Simulation summary

(11-22) hexagonal N8 Si3 Ta4 surface (P6_3/mmc, hexagonal) / r2SCAN / electron work function 3.83 eV
CsCuZrTe3 (Cmcm) / HSE06 / computed band-gap energy 0.26 eV
Be3TaN3 (P-6m2) / r2SCAN / E_f -1.16 eV/atom
monoclinic C3 Hf4 K2 O6 Zr2 (C2/m, monoclinic) / r2SCAN / net spin moment 0.00 μ_B/atom
tetragonal S2 Se1 Zn3 (I-4m2, tetragonal), anion: S / r2SCAN / ΔE_hydrolysis (to H2S) 0.39 eV per H₂O
cubic F1 Na3 Po1 (Pm-3m, cubic) / r2SCAN+rVV10 / bulk modulus 32 GPa
orthorhombic Ca2 Hg5 In1 (Pmmn, orthorhombic) / r2SCAN / ρ 10.18 g/cm^3 / energy relative to the most stable decomposition products 18 meV atom⁻¹ / cohesive energy of the solid 1.53 eV/atom / electronic density of states at the Fermi level N(EF) 0.40 per eV per atom
ScGaTeO6 (P321), (11-20) surface / r2SCAN+rVV10 (remark: from the mean of two faces 0.5 eV apart) / VBM depth below vacuum (semi-local functional) 7.78 eV / semi-local DFT electron affinity (EA) 3.83 eV
monoclinic dipotassium heptafluoroniobate (K2NbF7) (P2_1/c, monoclinic) / HSE06 / computed smallest valence-to-conduction band separation at the same k-point 6.96 eV
triclinic Au2 Cl30 Na8 Te5 (P-1, triclinic) / r2SCAN+rVV10 / net spin moment 0.00 μ_B/atom
CuAu6Ga2 (P-62m) / r2SCAN / average volume per atom 16.5 A^3/atom
Sn2NbVB4O6N4 (P312), (11-23) surface / r2SCAN / surface formation energy 1.22 J/m2
Mn3Fe3Si2 (R3m) / r2SCAN / average volume per atom 11.9 A^3/atom
tetragonal Al2 Br2 Li3 Sb1 Te2 (I-4m2, tetragonal) / DD-RSH-CAM with spin-orbit coupling / computed band-gap energy 2.60 eV
rhombohedral Li1 Mg1 O6 Ta1 Ti1 (R3, rhombohedral) / r2SCAN / net spin moment 0.00 μ_B/atom
trigonal ruthenium dibromide (RuBr2) (P-3m1, trigonal) / HSE06 / computed band-gap energy 2.44 eV
GaCrS3 (P31c) / r2SCAN+rVV10 / average volume per atom 19.9 A^3/atom
monoclinic Ag2 S4 Si1 Zn1 (Pc, monoclinic) / r2SCAN / average volume per atom 20.8 A^3/atom
trigonal In5 N6 Nb4 Zr5 (P3m1, trigonal) / r2SCAN / computed band-gap energy 0.00 eV
hexagonal In1 Ni6 Te1 (P-6m2, hexagonal) / r2SCAN+rVV10 / average volume per atom 12.5 A^3/atom
(100) orthorhombic Al1 O6 Pd2 surface (Pbcn, orthorhombic) / r2SCAN / surface formation energy 1.43 J/m2
monoclinic ordered Cs0.5Na0.5Ge0.5Si2.5As3 (P2_1/m, monoclinic) / r2SCAN / high-frequency dielectric constant ε∞ (r2SCAN) 7.14
(111) monoclinic Ag2 Mg7 Sn1 Te10 surface (P2, monoclinic) / r2SCAN+rVV10 / surface formation energy 0.45 J/m2
hexagonal Ba3 Se5 V1 (P6_3/mcm, hexagonal) / r2SCAN+rVV10 / ρ 5.74 g/cm^3 / energy relative to the most stable decomposition products 14 meV atom⁻¹ / cohesive energy of the solid 4.67 eV/atom
hexagonal Al1 C1 Th2 (P6_3/mmc, hexagonal) / r2SCAN / net spin moment 0.00 μ_B/atom
(11-21) hexagonal Ag2 Al3 Ba1 surface (P6/mmm, hexagonal) / r2SCAN / electron work function 3.46 eV
CsRbS4 (I-42d) / HSE06 / computed smallest valence-to-conduction band separation at the same k-point 2.88 eV / computed SOC-corrected band gap 2.87 eV
orthorhombic C1 Hf3 N2 (Immm, orthorhombic) / r2SCAN / average volume per atom 11.9 A^3/atom
(11-20) trigonal As2 Cd1 In2 Te1 surface (P3m1, trigonal) / r2SCAN+rVV10 / surface formation energy 0.55 J/m2
orthorhombic Ba1 Cu1 La1 S3 (Pnma, orthorhombic) / r2SCAN / ρ 5.07 g/cm^3 / energy relative to the most stable decomposition products -52 meV atom⁻¹ / cohesive energy of the solid 5.12 eV/atom
(01-12) rhombohedral Co1 Fe3 Si4 surface (R3, rhombohedral) / r2SCAN / surface formation energy 2.16 J/m2
tetragonal Ge2 Ir2 Ni1 Zn2 (P4/mmm, tetragonal) / r2SCAN / ρ 12.00 g/cm^3 / energy relative to the most stable decomposition products 105 meV atom⁻¹ / cohesive energy of the solid 4.44 eV/atom / electronic density of states at the Fermi level N(EF) 0.40 per eV per atom